Calculated properties

* (101) surface of α-cristobalite SiO2 with 4.9 Q³ silanols/nm², band of the O-H stretch of weakly hydrogen-bonded OH bonded to Si (the higher in wavenumber of 2 such; one mode per cell) at the reacting site after the step O-Hf(C5H5)(OH)2* + H2O → O-Hf(OH)3* + CpH (earlier: HfCp(NMe2)3 binds at O-H and loses NMe2 as HNMe2, then H2O replaces the grafted group's NMe2 with OH, releasing HNMe2 (twice)), slab model with a cell area of 1.6 nm²: rev-vdW-DF2 (remark: the product may have lower forms) mean internuclear distance r of the bonds taking part in the stretch 0.976 Å